Computed values

When L12 Cu3Fe in Pm-3m is calculated with HSE12 (remark: not the ground state), the volume per atom is 12.6 A^3/atom.
When Al4HfIr5 in P4/mmm is calculated with PBEsol, the heat of formation is -0.94 eV/atom.
We ran SOGGA on CuKO2Rb2 in I4/mmm and found that its c33 is 97.76 GPa, its c44 is 4.73 GPa, its νH is 0.339, its longitudinal wave velocity of the polycrystalline aggregate is 3.578 km/s, its transverse elastic wave velocity in the polycrystal is 1.766 km/s and its Debye temperature from elastic constants is 207.0 K.
We ran r2SCAN on AgAlSnS4 in I-4 (+1.6% biaxial strain in the (001) plane, other dimensions held) and found that its static dielectric constant κ is 8.4.
When CrF6Sb in R-3 is calculated with PBEsol+U, the volume per atom is 13.8 A^3/atom.
We ran PET-MAD-S 1.6 (machine-learned potential) on Li2RaSe4Si in I-42m and found that its heat of formation is -1.35 eV/atom.
We ran HSE06 on In3P2 in R-3m and found that its calculated band gap Eg is 0.00 eV.
When AlFeGe in P4/nmm (applied [110]–[001] shear of +4.5%) is calculated with r2SCAN (remark: without LO-TO splitting), the maximum zone-center phonon frequency (no LO-TO splitting) is 370 cm-1.
We ran mBEEF on CdMg2O3 in P-3m1 ((10-10) biaxial strain, ε = -1.6%) and found that its volume per atom is 10.4 A^3/atom.
We ran PBEsol on Si6Ta2Zr in C222 and found that its volume per atom is 14.9 A^3/atom.
When As2CsMg4P in P4/mmm (at 1.5 gigapascals) is calculated with HISS (remark: without LO-TO splitting), the maximum zone-center phonon frequency (no LO-TO splitting) is 339 cm-1.
When Cu6PtRh in P4/mmm is calculated with HSE06, the calculated band gap Eg is 0.00 eV.
When Mg3O4V in P2/c is calculated with HSE06, the calculated minimum direct energy gap is 3.364 eV and the max. atomic spin moment ms is 2.348 μB.
We ran optB88-vdW on Y2CN2O2 in P-3m1 and found that its volume per atom is 14.1 A^3/atom.
We ran r2SCAN on ZrNbSb in I4/mmm and found that its volume per atom is 21.2 A^3/atom.
When Ca2Zn3SSe4 in R3m is calculated with r2SCAN, the volume per atom is 26.3 A^3/atom.
We ran PET-OMAD-S (machine-learned potential) on CaMgTe2 in R-3m and found that its Hill-averaged shear modulus GH is 28.17 GPa, its VRH Young's modulus is 70.29 GPa, its c11 is 82.78 GPa, its c12 is 27.41 GPa, its c13 is 29.62 GPa and its c33 is 78.53 GPa.
We ran r2SCAN on AlCu2GaS4 in I-42m (remark: doubtful) and found that its c-axis lattice thermal conductivity at 300 K is 8.569 W m-1 K-1.
When CeO4Sn in P4/mmm is calculated with optPBE-vdW, the mixing energy relative to CeO2 and SnO2 in the Fm-3m structure is 114.0 meV/atom.
When cubic AlAs ((111) biaxial strain, ε = -1%) is calculated with MACE-MPA-0 (machine-learned potential), the strain-induced change in total energy is 2.461 meV/atom and the avg. in-plane stress (+ = tension) is -1.703 GPa.
When BiCaClMg in R-3m is calculated with r2SCAN+D3(BJ), the volume per atom is 27.7 A^3/atom.
We ran HSE06 on BaCdP2Sr in Cmc2_1 (lattice fixed to that of BaSrZnP2) (remark: without LO-TO splitting) and found that its maximum zone-center phonon frequency (no LO-TO splitting) is 284 cm-1.
We ran HISS on Au2BiNi3 in P-6m2 (remark: without LO-TO splitting) and found that its maximum zone-center phonon frequency (no LO-TO splitting) is 248 cm-1.
When Al2GaSb3 in Immm is calculated with r2SCAN, the density is 5.864 g/cm3, the mean nearest-neighbour (NN) spacing is 2.841 angstrom, the lattice constant a is 3.300 angstrom, the unit-cell parameter b is 5.680 angstrom, the c is 14.78 angstrom and the ⟨d⟩ from the Sb site to its 6 NNs is 2.923 angstrom.